Pd2GeSi in P21/m, #11; r²SCAN; real part of the relative permittivity at 633 nm: 3.9; imaginary part of the dielectric constant at a wavelength of 633 nm: 19